{"formula": "diffusion of the interstitial O along the Σ11 (113)[1-10] symmetric tilt grain boundary in L12 Al3Sc", "xc": "RPBE", "remark": "not checked against measurements", "[1-10] migration barrier [eV]": 0.99, "[33-2] migration barrier [eV]": 1.35, "excess migration barrier over bulk for the easiest direction [eV]": 0.47, "migration barrier in the easiest direction minus the bulk's, plus the segregation energy [eV]": -0.52}
{"formula": "diffusion of the pair of substitutional Co and a vacancy on Si sites along the (131) twin boundary in C54 TiSi2", "case": "with a the shortest axis and c the longest", "xc": "RPBE", "remark": "not checked against measurements", "[10-1] migration barrier [eV]": 1.63, "migration barrier in the plane, perpendicular to [10-1] [eV]": 1.63, "excess migration barrier over bulk for the easiest direction [eV]": 0.88, "migration barrier in the easiest direction minus the bulk's, plus the segregation energy [eV]": -1.12}
{"formula": "hexagonal NbB2", "sg": "P6/mmm, No. 191", "case": "vacancy-mediated migration of Sn, Nb-site substitutional–vacancy pair, vacancy also on the Nb site", "xc": "RPBE on r2SCAN geometries", "remark": "not checked against measurements; activation energies built on it missed their lab check", "in-plane migration barrier, (001) plane [eV]": 4.79, "upper bound on the 3D migration barrier [eV]": 7.73, "E_saddle,max (solute hops) − E_min (solute–vacancy pair) [eV]": 0.91}
{"formula": "diffusion of the pair of substitutional Mo and a vacancy on Si sites along the Σ11 (113)[1-10] symmetric tilt grain boundary in fluorite NiSi2", "xc": "RPBE", "remark": "not checked against measurements", "[1-10] migration barrier [eV]": 1.72, "[33-2] migration barrier [eV]": 2.12}
{"formula": "cubic RuSi", "sg": "Pm-3m, No. 221", "case": "vacancy-mediated migration of Be, Ru-site substitutional–vacancy pair, vacancy also on the Ru site", "xc": "optB86b-vdW on r2SCAN geometries", "remark": "not checked against measurements; an upper bound; activation energies built on it missed their lab check", "barrier to long-range 3D migration [eV]": 3.05, "E_saddle,max (solute hops) − E_min (solute–vacancy pair) [eV]": 1.00}
{"formula": "hexagonal TiB2", "sg": "P6/mmm, No. 191", "case": "vacancy-mediated migration of La, Ti-site substitutional–vacancy pair, vacancy also on the Ti site", "xc": "PBEsol on r2SCAN geometries", "remark": "not checked against measurements; activation energies built on it missed their lab check", "in-plane migration barrier, (001) plane [eV]": 5.95, "upper bound on the 3D migration barrier [eV]": 8.38, "E_saddle,max (solute hops) − E_min (solute–vacancy pair) [eV]": 2.33}
{"formula": "Al", "sg": "Fm-3m", "case": "Be migration by the vacancy mechanism, on Al's site, paired with a vacancy of Al", "xc": "DFT-r2SCAN", "remark": "not checked against measurements", "barrier to long-range 3D migration [eV]": 0.59, "E_saddle,max (solute hops) − E_min (solute–vacancy pair) [eV]": 0.59, "Eb(solute–vacancy), with Eb > 0 for attraction [eV]": -0.01}
{"formula": "diffusion of the substitutional Zr–Ru-vacancy pair along the Σ3 (111)[1-10] STGB of CsCl-type RuAl", "xc": "DFT-PBEsol", "remark": "not checked against measurements; the defect's lowest form includes an antisite, and might come apart", "[1-10] migration barrier [eV]": 3.21, "[11-2] migration barrier [eV]": 3.21, "excess migration barrier over bulk for the easiest direction [eV]": 0.67, "migration barrier in the easiest direction minus the bulk's, plus the segregation energy [eV]": -0.88}
{"formula": "trigonal V2N", "sg": "P-31m, No. 162", "case": "vacancy-mediated migration of Au, replacing vanadium, with a vanadium-site vacancy as its partner", "xc": "RPBE on r2SCAN geometries", "remark": "not checked against measurements; activation energies built on it missed their lab check", "in-plane migration barrier, (001) plane [eV]": 3.05, "upper bound on the 3D migration barrier [eV]": 3.23, "E_saddle,max (solute hops) − E_min (solute–vacancy pair) [eV]": 3.05}
{"formula": "cubic RuTi", "sg": "Pm-3m, No. 221", "case": "vacancy-mediated migration of In, Ru-site substitutional–vacancy pair, vacancy also on the Ru site", "xc": "optB86b-vdW on r2SCAN geometries", "remark": "not checked against measurements; a structure wasn't relaxed in its final electronic state; an upper bound; activation energies built on it missed their lab check", "barrier to long-range 3D migration [eV]": 3.95, "E_saddle,max (solute hops) − E_min (solute–vacancy pair) [eV]": 1.35}
{"formula": "rhombohedral LaAlO3", "sg": "R-3c, No. 167", "case": "diffusion of interstitial vanadium, path: the lowest for long-range travel along one line, charge +2", "xc": "DFT-r2SCAN", "remark": "not checked against measurements", "E_mig [eV]": 0.94}
{"formula": "Ti2CN", "sg": "I41/amd", "case": "Nb migration by the vacancy mechanism, an ordered alloy, on Ti's site, paired with a vacancy of Ti", "xc": "DFT-r2SCAN", "remark": "not checked against measurements; activation energies built on it missed their lab check", "migration barrier Em (∥ [100]) [eV]": 4.75, "upper bound on the 3D migration barrier [eV]": 5.36, "E_saddle,max (solute hops) − E_min (solute–vacancy pair) [eV]": 4.75}
{"formula": "diffusion of the interstitial C in bulk θ-CuAl2", "xc": "RPBE", "remark": "the same calculation in r2SCAN missed its lab check", "E_mig [eV]": 0.77}
{"formula": "hexagonal Ta5N6", "sg": "P6_3/mcm, No. 193", "case": "diffusion of interstitial Au", "xc": "optB86b-vdW on r2SCAN geometries", "remark": "not checked against measurements; may be a little too low, as the path may rely on the cell's periodic images", "in-plane migration barrier, (001) plane [eV]": 3.67, "upper bound on the 3D migration barrier [eV]": 6.21, "transition-state solution energy of Au, highest saddle, vs. elemental bulk Au [eV]": 9.58}
{"formula": "hexagonal VN", "sg": "P-6m2, No. 187", "case": "vacancy-mediated migration of Si, replacing vanadium, with a vanadium-site vacancy as its partner", "xc": "RPBE on r2SCAN geometries", "remark": "not checked against measurements; a structure wasn't relaxed in its final electronic state; activation energies built on it missed their lab check", "in-plane migration barrier, (001) plane [eV]": 2.69, "upper bound on the 3D migration barrier [eV]": 3.15, "E_saddle,max (solute hops) − E_min (solute–vacancy pair) [eV]": 0.82}
{"formula": "cubic Mo3Si", "sg": "Pm-3n, No. 223", "case": "diffusion of interstitial Ni", "xc": "DFT-r2SCAN", "remark": "not checked against measurements", "barrier to long-range 3D migration [eV]": 0.52, "transition-state solution energy of Ni, highest saddle, vs. elemental bulk Ni [eV]": 5.24}
{"formula": "c-In2O3", "case": "vacancy-mediated Sc diffusion on the In sublattice, path: the lowest for long-range travel, charge -3", "xc": "DFT-HSE06", "remark": "not checked against measurements", "E_mig [eV]": 2.23}
{"formula": "cubic IrAl", "sg": "Pm-3m, No. 221", "case": "vacancy-mediated migration of W, Ir-site substitutional–vacancy pair, vacancy also on the Ir site", "xc": "RPBE on r2SCAN geometries", "remark": "not checked against measurements; a structure wasn't relaxed in its final electronic state; an upper bound; activation energies built on it missed their lab check", "barrier to long-range 3D migration [eV]": 4.41, "E_saddle,max (solute hops) − E_min (solute–vacancy pair) [eV]": 3.99}
{"formula": "W2C", "sg": "P-31m", "case": "Ta migration by the interstitial mechanism", "xc": "DFT-r2SCAN", "remark": "not checked against measurements", "migration barrier Em (∥ [001]) [eV]": 1.86, "barrier to long-range 3D migration [eV]": 1.99, "transition-state solution energy of Ta, highest saddle, vs. elemental bulk Ta [eV]": 7.13, "true interstitial energy above the ground-state configuration on a host lattice site [eV]": 0.84, "interstitial migration energy Em along a path that never takes a substitutional site [eV]": 1.16}
{"formula": "zincblende ZnS", "sg": "F-43m, No. 216", "case": "diffusion of interstitial Cl, path: the lowest for long-range travel, charge -1", "xc": "DFT-HSE06", "remark": "not checked against measurements", "E_mig [eV]": 0.43, "volume of migration, defined as +∂Em/∂p [Å³]": -5.1, "biaxial strain sensitivity of the activation energy for migration, (001) plane, tension positive, signed minimum over orientations [meV/%]": 18, "highest slope of migration energy vs. tensile biaxial strain in the (001) plane among hop orientations [meV/%]": 24, "min. dE_m/dε over orientations (uniaxial stress ∥ [110], tensile ε > 0) [meV/%]": -66, "maximum strain derivative of the migration barrier over orientations, uniaxial stress along [110] (tensile strain positive) [meV/%]": 90}
{"formula": "diffusion of the pair of substitutional Ti and a vacancy on Si sites in bulk tetragonal MoSi2", "xc": "DFT-PBEsol", "remark": "the same calculation in r2SCAN missed its lab check", "E_mig [eV]": 1.11}
{"formula": "NbSi2", "sg": "P6222", "case": "Re migration by the vacancy mechanism, on Nb's site, paired with a vacancy of Nb", "xc": "RPBE on r2SCAN geometries", "remark": "not checked against measurements; activation energies built on it missed their lab check", "migration barrier Em (∥ [001]) [eV]": 5.01, "upper bound on the 3D migration barrier [eV]": 5.16, "E_saddle,max (solute hops) − E_min (solute–vacancy pair) [eV]": 5.00}
{"formula": "cubic Ag", "sg": "Fm-3m, No. 225", "case": "migration of the Ag vacancy, self-diffusion", "xc": "PBEsol on r2SCAN geometries", "remark": "not checked against measurements", "barrier to long-range 3D migration [eV]": 0.70}
{"formula": "orthorhombic NiSi", "sg": "Pnma, No. 62", "case": "vacancy-mediated migration of K, Si-site species + V_Si pair, cell setting with b < a < c", "xc": "optB86b-vdW on r2SCAN geometries", "remark": "not checked against measurements; an upper bound; activation energies built on it missed their lab check", "migration barrier Em (∥ [010]) [eV]": 1.01, "upper bound on the 3D migration barrier [eV]": 2.08, "E_saddle,max (solute hops) − E_min (solute–vacancy pair) [eV]": 0.30}